According to harmonic transition-state theory on optB88-vdW//rev-vdW-DF2, *CH3CH → *CH3C + *H over Mo(110) (remark: the same calculation in rev-vdW-DF2 missed its lab check on barriers) has a log10 of the forward rate constant in s⁻¹ (200 °C) of 12.6, a log10 of the forward rate constant in s⁻¹ (300 °C) of 12.9, a log10 of the forward rate constant in s⁻¹ (400 °C) of 13.1 and a log10 of the backward rate constant in s⁻¹ (300 °C, per site at unit coverages) of 4.8. According to harmonic transition-state theory on rev-vdW-DF2, *CH3CH(CH3)CH2CH(CH3)CH3 → *CH3CH(CH3)CH2C(CH3)CH3 + *H over Ru(10-11) (remark: this method missed its lab check on barriers) has a log10 of the forward rate constant in s⁻¹ (200 °C) of 7.0, a log10 of the forward rate constant in s⁻¹ (300 °C) of 8.0, a log10 of the forward rate constant in s⁻¹ (400 °C) of 8.7, a log10 of the backward rate constant in s⁻¹ (300 °C, per site at unit coverages) of 6.6 and a log10 of the reaction probability per collision from the gas (300 °C) of -1.9.